Simulation summary

## K4CdP2 [R-3m]
HSE06@PBE results
calculated E_gap: 1.40 eV

## rhombohedral Ru2BiAsO6 [R3], at 3 gigapascals
rVV10 results
calculated E_gap: 0.00 eV

## gallium(II) sulfide, two-dimensional structure, isotropic in-plane strain of +1.5%
PBE0@PBE results
calculated E_gap: 3.64 eV

## Al5P3As2 [R3m], on the lattice of Ga5P3As2
r²SCAN results
calculated E_gap: 1.59 eV

## ferroelectric LiTaO3 [R3c], started as R3c
PBE results
calculated E_gap: 3.71 eV
experiment: band gap = 4.7 eV

## Al2PAs [F-43m]
PBE0@PBE results
calculated E_gap: 2.76 eV

## Cs2CdZnO3 [Pc], +3% biaxial strain in the (100) plane, other dimensions held
PBEsol results
calculated E_gap: 0.72 eV

## rhombohedral InAlO3 [R3c], constrained to the ScInO3 lattice
revTPSS results
calculated E_gap: 1.66 eV

## cubic yttrium scandate [Pm-3m]
LDA results
calculated E_gap: 2.32 eV
experiment: YScO3 (phase not stated): band gap = 5.8 eV (film, co-sputtered on Ge)

## In2SbBr, two-dimensional structure
vdW-DF-C09 results
calculated E_gap: 1.12 eV

## monoclinic Ti5ZrN6 [C2/m], ε_[100] = +0.5%, uniaxial
PBEsol results
calculated E_gap: 0.00 eV

## copper(II) fluoride, two-dimensional structure, constrained to the AgF2 lattice
HSE06 results
calculated E_gap: 3.84 eV

## tetragonal ordered In0.25Sc0.75N [I4/mmm]
PBEsol results
calculated E_gap: 0.53 eV

## monoclinic ordered Si2.5Ge0.5N4 [Pm]
r²SCAN results
calculated E_gap: 4.51 eV

## tetragonal AlSiGeTaO8 [I-4m2], (001) in-plane biaxial strain of +1%
PBE results
calculated E_gap: 3.60 eV

## monoclinic ordered Sn0.5Si0.5O2 [C2], +2.4% equibiaxial strain in (010), other strain components zero
mBJ results
calculated E_gap: 4.47 eV

## orthorhombic ordered In0.5Ga0.5Sb [Pmn2_1]
PBE results
calculated E_gap: 0.00 eV
experiment: In0.5Ga0.5Sb (alloy, F-43m): band gap = 0.34 eV

## GeSi2 [Imm2], at 1 GPa
r2SCANh results
calculated E_gap: 1.19 eV

## trigonal AlScYN3 [P3m1], ε_[1-100] = -1.2%, uniaxial
GW (G₀W₀@LDA) results
calculated E_gap: 1.10 eV

## VPtNi [C2/c], +2.4% biaxial strain in the (001) plane
PBE results
calculated E_gap: 0.00 eV

## rhombohedral ordered In0.6Ga0.4As [R3m], (11-20) in-plane biaxial strain of +1.6%
PBEsol results
calculated E_gap: 0.00 eV

## tetragonal copper gallium diselenide [P-4m2]
LDA results
calculated E_gap: 0.00 eV
experiment: CuGaSe2 (chalcopyrite, I-42d): band gap = 1.71 eV

## trigonal Al6NiCoRu [P3m1], constrained to the RuCoNiSi6 lattice
r²SCAN results
calculated E_gap: 0.00 eV

## Ga7AlP3As5 [Cm], +1.6% biaxial strain in the (001) plane, other dimensions held
r2SCAN+D3(BJ) results
calculated E_gap: 1.23 eV